Within LAK on r2SCAN geometries, a Ga atom (bonded to 4 O; 3.66 Å from the defect) at interstitial H (charge -1; as H on metal; nearest metals Ga at 1.9 Å, In at 1.9 Å, Ga at 3.2 Å, Ga at 3.2 Å and Ga at 3.4 Å) in non-crystalline InGaZnO<sub>4</sub> (remark: such values missed their lab check; a learned potential made the glass; usually not the lowest form at this charge; includes a lasting rearrangement of the glass) is found to have a quadrupole coupling C_Q of ⁷¹Ga of -14.1 MHz. Within rev-vdW-DF2, cyclic CCCHCHCHCH adsorbed on the Mo(110) surface is found to have a net Bader charge on the adsorbate of -1.06 e, a work function change on adsorption (one adsorbate per 1.12 nm²) of -0.58 eV and a highest harmonic wavenumber of the adsorbate of 3096 cm-1. rock salt AlN with Ca on 12.5% of the cation sites and Ge on 12.5% of the cation sites (stress-free, one quasi-random Al36Ca6Ge6N48 cell) was studied in r2SCAN (remark: the same calculation in r2SCAN+rVV10 missed its lab check), where its energy relative to the wurtzite phase equals 447.5 meV per formula unit. The etch step (*O)SiF3 + SF4(g) → *OSF3 + SiF4(g) (SF4 breaking the last Si-O back bond; once the site has reacted with 2 HF) on α-cristobalite SiO2(101) with 4.9 single silanols per nm² (1.63 nm² cell) was studied in r2SCAN+rVV10 (remark: this method missed its lab check on barriers), where its activation barrier (from the adsorbed state) equals 0.91 eV, its transition-state energy (relative to the separated reactants) equals 0.36 eV and its reverse barrier (from the adsorbed products) equals 0.51 eV.